r²SCAN run on Ga1 In1 Te4 Zn1 [I-4] finished: ΔE_f = -0.48 eV atom⁻¹